Calculated properties

When Mg3H2Cl4 (I4/mmm) is calculated with PET-OMat-S (machine-learned potential), the Voigt–Reuss–Hill shear modulus is 13.88 GPa, the isotropic Young's modulus in the Voigt–Reuss–Hill (VRH) scheme is 35.20 GPa, the elastic tensor component C11 is 49.75 GPa, the elastic tensor component C12 is 19.17 GPa, the elastic tensor component C13 is 6.26 GPa and the elastic tensor component C33 is 64.38 GPa. We ran DFT (PBEsol) on In5AlAs6 (Pmm2) and found that its Voigt–Reuss–Hill shear modulus is 27.63 GPa, its isotropic Young's modulus in the Voigt–Reuss–Hill (VRH) scheme is 71.44 GPa, its highest Γ-point phonon frequency of the simulation cell is 334.4 cm^-1, its Hill-averaged Poisson ratio is 0.293, its hardness (Vickers, empirical estimate) is 4.173 GPa and its longitudinal acoustic velocity (polycrystalline average) is 4.206 km/s. We ran PBE+D3(BJ) on MgZnCl4 (C2/m) and found that its Voigt–Reuss–Hill shear modulus is 12.03 GPa and its isotropic Young's modulus in the Voigt–Reuss–Hill (VRH) scheme is 30.64 GPa. When InBP2 (R3m) is calculated with PET-OMat-S (machine-learned potential), the Voigt–Reuss–Hill shear modulus is 44.10 GPa, the isotropic Young's modulus in the Voigt–Reuss–Hill (VRH) scheme is 111.8 GPa, the elastic tensor component C11 is 115.4 GPa, the elastic tensor component C12 is 38.05 GPa, the elastic tensor component C13 is 61.10 GPa and the elastic tensor component C33 is 217.8 GPa.